Within binary-encounter-Bethe (BEB) theory on G0W0 levels//ωB97X-D3(BJ), gaseous LuO (name: lutetium monoxide) (remark: not checked against measurements) is found to have a total electron-impact ionization cross section at the peak of 7.34 Å² and an energy of the electron-impact ionisation cross-section maximum of 81 eV.

An In atom (with a share of the trapped electrons; neighbours O at 2.16, 2.19, 2.22 and 2.28 Å; nearest metal In at 2.95 Å; 2.94 Å from the defect) at interstitial H (charge -1; as a hydroxyl; nearest metals In at 2.4 Å, In at 2.5 Å, In at 2.7 Å, In at 2.9 Å and Ga at 3.2 Å) in amorphous In-Ga-Zn-O (In:Ga:Zn = 10:1:1) was studied in LAK ΔSCF on r²SCAN geometries (remark: not checked against measurements; a learned potential made the glass; it may ionize in a larger cell; metals trap two of the electrons, and in HSE06 such forms are almost never as stable as charge +1; includes a lasting rearrangement of the glass; without the cell's charged background, about 0.2 eV higher per unit of positive charge), where its In 3d chemical shift in binding energy, referenced to the average of all In sites in the defect-free film equals -0.47 eV.